Formula & Symmetry & System & Functional & Smallest-magnitude principal ⁹Be hyperfine value [MHz] & Principal ⁹Be hyperfine coupling of middle magnitude [MHz] & Largest in absolute value of the three ⁹Be principal hyperfine couplings [MHz] \\
\hline
4H-SiC & P63mc & Be on Si's site next to Sc on Si's site, 4H polytype, charge -2, spin 1/2, on the hexagonal site of Si and the quasi-cubic site of Si, about Cs symmetry, nucleus: Be with 4 C at 1.87 to 1.92 Å, part of the defect, 1.88 Å from the atom with the most spin & hybrid DFT (HSE06) & 1.53 & 4.13 & 4.39 \\
α-GaN & - & Be interstitial next to Mn replacing Ga, charge +1, spin 5/2, about Cs symmetry, nucleus: Be with 3 N at 1.66 to 1.72 Å, 4 Ga at 2.27 to 2.61 Å and 1 Mn at 2.28 Å, part of the defect, 2.28 Å from the atom with the most spin & hybrid DFT (HSE06) & -1.18 & 1.22 & 1.35 \\